crystal, case, theory, remark, result
amorphous Si₃N₄ with surface densities of 4.3 NH₂ and 4.3 NH per nm², "MoOF4 adsorbed on a full inhibitor layer of acetylacetone (enol) (bound by Hacac + NH2* → C5H7O2* + NH3; 3.4 per nm²), less one molecule per cell,, 1.16 nm² of surface per supercell", transition-state theory on HSE06-D3(BJ)//r2SCAN+rVV10, not checked against measurements; one patch of a glass that a learned potential made; the slab has a lower form; with estimated vibrations, Arrhenius activation energy of molecular desorption at 400 °C 1.11 eV; log10 of the rate coefficient for molecular desorption in s⁻¹ at 250 °C 6.8; log10 of the rate coefficient for molecular desorption in s⁻¹ at 400 °C 9.2; log10 of the rate coefficient for molecular desorption in s⁻¹ at 550 °C 10.7
"interstitial H near a-SiO₂ on a-InGaZnO₄, model 2", "within amorphous SiO₂, 4.0 Å off interface 2, attached to 1 O in charge state q = +1, to 1 Si in charge state q = -1", DFT-r2SCAN, one site in one model; one charge is only metastable; the same calculation in HSE06 missed its lab check, thermodynamic charge-state transition energy (0/-1) measured from the valence band top of amorphous InGaZnO₄ 1.67 eV